Simulation summary

When Sm₃NiGaS₇ in No. 173 is calculated with r²SCAN, the formation energy from the elements is -1.8 eV per atom.
We ran r²SCAN on Ca₂Ga₂Sn₂O₉ in No. 60 and found that its formation energy from the elements is -2.4 eV per atom.
When CrPtB in No. 63 is calculated with r²SCAN, the formation energy from the elements is -0.3 eV per atom.
We ran r²SCAN on SrCuPuS₄ in No. 11 and found that its formation energy from the elements is -1.5 eV per atom.
When CsBaCuBr₄ in No. 11 is calculated with r²SCAN+rVV10, the formation energy from the elements is -1.8 eV per atom.
When NbPdPt in No. 44 is calculated with r²SCAN, the formation energy from the elements is -0.6 eV per atom.
When ScMgNb in No. 129 is calculated with r²SCAN, the formation energy from the elements is 0.0 eV per atom.
We ran r²SCAN on Rb₂Co₂PtS₄ in No. 69 and found that its formation energy from the elements is -0.8 eV per atom.
When MnGa₂AlSe₆ in No. 15 is calculated with r²SCAN, the formation energy from the elements is -0.7 eV per atom.
We ran r²SCAN+rVV10 on GeSbCl in No. 10 and found that its formation energy from the elements is -0.4 eV per atom.
When YPd₂Zn₂ in No. 139 is calculated with r²SCAN, the formation energy from the elements is -0.6 eV per atom.
When rock-salt germanium monosulfide in No. 225 is calculated with r²SCAN, the formation energy from the elements is -0.1 eV per atom. As measured, GeS (Pnma) has a formation enthalpy of -69 kJ/mol (298 K).